crystal	space group	case	functional	remark	result	measured
cubic Pa3U	Pm-3m, #221	-	DFT-PBE	-	magnetic moment 0.00 μB per atom	-
Ni7Pb4As6	R-3m	-	DFT-r2SCAN	-	density 9.20 g/cm³; energy above competing phases 39 meV/atom; cohesive energy 3.79 eV/atom; states at Fermi level 0.50 per eV per atom	-
TlCaI3	C2/m	-	DFT-r2SCAN	-	theoretical band gap 3.61 eV	-
orthorhombic WReSiB	Cmcm, #63	pair: Re W	PET-MAD, in a cluster expansion on structures that the potential relaxed and DFT didn't	-	disordering temperature by a learned potential's cluster expansion 2790 K; share of antisites at 1000 K by a learned potential's cluster expansion 2.2 %; ordering energy by a learned potential's cluster expansion 82 meV per atom	-
Ge:Ga ([Ga] = 10^20.7 cm⁻³) grown at 500 °C	-	-	VASP (PBEsol)	in holes, at the solubility limit	log10 of the doping limit per cm³ 20.68	-
cubic PdAl	P213, #198	-	DFT-r2SCAN	-	density 7.70 g/cm³; energy above competing phases -92 meV/atom; cohesive energy 4.77 eV/atom; states at Fermi level 0.25 per eV per atom	PdAl (rhombohedral, R-3): density = 7.75 g/cm³ (298 K, X-ray density, X-ray diffraction)
AuTaS2	P-6m2	-	DFT-PBE	-	magnetic moment 0.00 μB per atom	-
half-Heusler YNiBi	F-43m	-	DFT-r2SCAN	-	formation energy -0.76 eV per atom	-